Calculations on the (10-11) surface of Y2GaSe (P63/mmc) with r²SCAN+rVV10 yield a γ_surf of 0.83 J m-2.
Calculations on the (010) face of Sr-Au-Al compound Sr3Au3Al2 (#63) with r²SCAN yield a γ_surf of 0.48 J m-2.
With r²SCAN, we obtain for the (10-12) face of zirconium niobium germanide Zr3Nb2Ge3 (#193) a γ_surf of 2.08 J m-2.
With r²SCAN+U, we obtain for the (111) face of gadolinium nickel oxide Gd2Ni2O5 (#123) (remark: perhaps lowered by a distortion) a γ_surf of 0.65 J m-2.